Simulation summary

| Crystal | Space group | Case | Theory | Remark | Result |
|---|---|---|---|---|---|
| AuNi2Sn4 | R-3m | - | r2SCAN + Boltzmann transport | this method missed its lab check | electron mean free path λ along a at 295 K, from the ρλ product and the phonon-limited resistivity 13.4 nm; phonon-limited electron mean free path at 295 K along the c axis, calculated as ρλ divided by the phonon-limited resistivity 12.5 nm; current-weighted electron mean free path along the a axis at 295 K 14.5 nm; current-weighted electron mean free path along the c axis at 295 K 14.3 nm |
| am-Ga2O3 | - | O atom (neighbours Ga at 1.85 Å (which has 4 O), Ga at 1.94 Å (5 O), Ga at 2.05 Å (5 O); 2.5 Å from the defect) at an O vacancy (charge +2; the missing O was bonded to 3 Ga; nearest metals Ga at 2.2 Å, Ga at 2.5 Å, Ga at 2.5 Å, Ga at 3.0 Å and Ga at 3.6 Å), broadening of 1 eV, energy axis shifted so the ZnO peak matches experiment | r2SCAN with half a core hole | not checked against measurements; a learned potential made the glass | σ_peak (O K-edge absorption, 1st of 3 peaks) 1.14 Mb; oxygen K-edge photoabsorption cross section at peak 2 of 3 0.85 Mb; O K-edge XANES peak cross-section (peak 3 of 3) 0.99 Mb |
| Ni at the Σ19 (331)[1-10] symmetric tilt grain boundary in fcc Cu | - | substituting on the most open Cu site, one solute atom per 1.11 nm² | r²SCAN | this method missed its lab check | ΔE_seg (bulk Cu substitutional reference, negative = exothermic segregation) 0.09 eV |
| InF3 (01-12) surface | - | ligand transfer F* + HBr → Br* + HF, which hands Br to a top In atom (originally bonded to 6 F), A = 1.17 nm² per surface cell | ωB97M-V//r2SCAN+rVV10 | r2SCAN+rVV10 missed its lab check on barriers | activation energy from the adsorbed state 0.17 eV; transition state energy with respect to the separated reactants -0.19 eV; Ea,rev (from the adsorbed products) 0.84 eV |
| second transition state for Ti–O bond cleavage in Ti(OH)3-OTi(OH)3 (TiO2 cluster model) by HF in aqueous solution | - | 1 further explicit water, etchant at 1 mol/L, a path on which the metal first binds the new group; at this point: Ti-O breaks | B3LYP-D4/C-PCM | - | Ti–O_LG distance (LG: leaving group) 2.840 Å; absolute value of the imaginary frequency 61 cm-1 |
| amorphous In-Ga-Zn oxide (In:Ga:Zn = 3:2:1) | - | O atom (bonded to 2 In and 1 Ga; 3.00 Å from the defect) at an O vacancy holding two H (charge +2; as one H on metal and a hydroxyl; the missing O was bonded to 3 In and 1 Ga; nearest metals In at 2.1 Å, In at 2.2 Å, Ga at 2.4 Å, In at 2.4 Å and Ga at 3.7 Å) | HSE06 on r2SCAN geometries | such values missed their lab check; a learned potential made the glass | C_Q(¹⁷O) 5.41 MHz |
| distorted, bare (100) slab of cubic TaN | - | surface Ta atom (bonded to 5 N, and to N of the adsorbate; 0.5 Å below the adsorbate-free surface's top heavy atom; one of 3 alike) beside intact adsorbed ZrCp(NMe2)3, adsorbed at an areal density of 0.65/nm² | r2SCAN ΔSCF on r2SCAN+rVV10 geometries | its lab check passed, but had no case like this; the thin slab distorts; the surface is metastable, as it has a lower form; the slab is probably too thin, so it may be 0.4 eV off | Ta 4f7/2 core-level shift with respect to the substrate line -0.08 eV; initial-state Ta 4f7/2 chemical shift referenced to the substrate signal -0.18 eV; screening component of the substrate-referenced tantalum 4f7/2 binding-energy shift 0.10 eV |
| amorphous InGaZnO4 with 6.9 OH/nm² | - | band of the Ga-O stretch of OH bonded to Ga (mixed with the motion of the slab's own bonds; the higher in wavenumber of 2 such; one mode per cell) at the reacting site after the step O-H* + AlMe3 → O-AlMe2* + CH4, A_cell = 1.2 nm² | rev-vdW-DF2 | one small patch, and a learned potential made the glass; the product may have lower forms | mean bond length ⟨r⟩ of the stretching bonds 1.804 Å |
| NbP | I41md | suspended (100)-oriented film, 1.84 nm in thickness,, 11-atomic-layer film with current flowing along [001] at 300 K | RPBE on rescaled r2SCAN geometries | not checked against measurements; functionals differ widely on its moments; very sensitive to the Fermi level; another spin state competes | width-normalised ballistic conductance for a chemical potential shift of -0.2 eV 2.32 G₀/nm; width-normalised ballistic conductance for a chemical potential shift of -0.1 eV 2.40 G₀/nm; width-normalised ballistic conductance for a chemical potential shift of +0.1 eV 2.65 G₀/nm; width-normalised ballistic conductance for a chemical potential shift of +0.2 eV 3.72 G₀/nm |
| first activated complex formed as HF splits the indium–nitrogen bond of In(NH2)2(NH3)-NHIn(NH2)2(NH3) (a cluster mimicking InN) in aqueous solution | - | 3 further explicit waters, etchant at 1 mol/L, a path on which the metal first binds the new group; at this point: In-F forms | ωB97M-V/SMD//B3LYP-D4 | - | WBI of the In–N bond to the leaving group 0.46; IAO net charge q(In) of the central atom 1.44 e; IAO atomic charge on the departing N atom -1.00 e; Wiberg bond index of the forming In–F bond 0.13 |
| α-AlF3(01-12) carrying one AlF3 adspecies | - | reaction Al(THF)2* + 3 F* → AlF3(THF)2(g) at the added Al atom (originally bonded to 5 F), A = 1.92 nm² per surface cell | r2SCAN+rVV10 | not checked against measurements; a state may be metastable | desorption energy of the etching product 3.67 eV |
| 4H-CSi | P63mc | As-on-Si substitution adjacent to a Cl-on-C substitution, Si at the h site, C at the k site, total moment 0 μB for q = +2 and 1 μB for q = +1, metastable geometry for q = +1 | HSE06 | such energies were too low in their lab check | vertical emission energy for recombination of a conduction band electron with the defect in charge state +2 0.38 eV; vertical defect-to-conduction-band transition energy, initial charge +1 1.43 eV; Eem for hole capture at q = +1 (vertical, if radiative) 1.71 eV; vertical excitation energy from the VBM to the defect level, initial charge state +2 2.76 eV |